formula  method  remark  hopping diffusion barrier in the second easiest direction [eV]  barrier for exchange with a surface atom [eV]
a single W adatom on Rh(110)  r2SCAN+rVV10  this method missed its lab check on barriers; the adatom is metastable, as it's lower once it enters or rearranges the surface; the slab's magnetism may be an artefact  2.231  0.382
single Ti adatom on the Ag(110) surface  r2SCAN+rVV10  this method missed its lab check on barriers; the adatom is metastable, as it's lower once it enters or rearranges the surface  1.303  0.208